First-principles data

Within PET-OMat-S (machine-learned potential), Pb7La3 in Cmmm is found to have a heat of formation of -0.50 eV per atom.
Within PBE+D4, a 2D sheet of In6TeSe2S3 in Cm (1L nanosheet) (remark: doubtful: it includes the strain energy of another functional's geometry) is found to have a heat of formation of -0.42 eV per atom.
Within PET-OMAD-S (machine-learned potential), BAlIn2Sb2As2 in Amm2 is found to have a heat of formation of 0.09 eV per atom.
Ag2CuSn in Pmn21 was studied in GGA-PBE (remark: doubtful: it includes the strain energy of another functional's geometry), where its heat of formation equals 0.05 eV per atom.
Ni4ZnMgO8 in I-4 was studied in LDA (remark: doubtful), where its heat of formation equals -1.50 eV per atom.
SnSi4Ge5 in Imm2 was studied in PET-OMAD-S (machine-learned potential), where its heat of formation equals 0.04 eV per atom.
Experiment gives TiSi2 (Fddd) a formation enthalpy of -42.9 kcal/mol (298 K). C49-titanium disilicide was studied in GGA-PBEsol, where its heat of formation equals -0.67 eV per atom.
GaLiNa2As2 in Cmce was studied in PET-OMat-S (machine-learned potential), where its heat of formation equals -0.56 eV per atom.
Within PET-MAD-S 1.6+D3(BJ) (machine-learned potential), In4Se3S in Cm is found to have a heat of formation of -0.69 eV per atom.
Within GGA-PBEsol, VTiO4 in Cmmm (remark: doubtful: it includes the strain energy of another functional's geometry) is found to have a heat of formation of -2.86 eV per atom.
Within r²SCAN+D3(BJ), a sheet of Hf4ZrSe10 in C2/m (1 layer) is found to have a heat of formation of -1.48 eV per atom.
Experiment gives CaB6 (Pm-3m) a formation enthalpy of -28.6 kcal/mol, or -0.177 eV/atom (298 K). Within GGA-PBEsol, calcium boride in Pm-3m (remark: doubtful: it includes the strain energy of another functional's geometry) is found to have a heat of formation of -0.39 eV per atom.
Nb3C2I in P-3m1 was studied in LDA (remark: doubtful: it includes the strain energy of another functional's geometry), where its heat of formation equals -0.51 eV per atom.
Within SevenNet-0 (machine-learned potential), Al5Cu3Ni2 in P4/mmm (remark: doubtful: it relaxed to a cell whose proportions differ from the given one's by over 8%) is found to have a heat of formation of -0.41 eV per atom.
Within GGA-PBEsol, ordered CsBr0.5Cl0.5 in R-3m is found to have a heat of formation of -1.97 eV per atom.
A 2D sheet of GaInSSe in R3m (1L nanosheet) was studied in optB86b-vdW (remark: doubtful: it includes the strain energy of another functional's geometry), where its heat of formation equals -0.52 eV per atom.